DFT results

low-cristobalite SiO2 (101) facet terminated by single silanols at 4.9/nm², surface O atom (bonded to Si, and to Hf of the adsorbate; 0.3 Å below the adsorbate-free surface's top heavy atom) beside the adsorbed product of the step O-Hf(NEtMe)3* → O-Hf(NEtMe)(NMeCHMe)* + HNEtMe (earlier: Hf(NEtMe)4 binds at O-H and loses NEtMe as HNEtMe), coverage 0.61 per nm² by r2SCAN ΔSCF on r2SCAN+rVV10 geometries (remark: its lab check passed, but had no case like this; the product may have lower forms) -> O 1s binding energy (referenced to the vacuum level of the adsorbate-free surface, calibrated to one measured line) 536.30 eV, O 1s BE shift from the substrate signal -1.67 eV, O 1s CLS in the initial-state approximation, relative to the substrate peak -1.02 eV, ΔBE_final(O 1s) vs. substrate peak -0.65 eV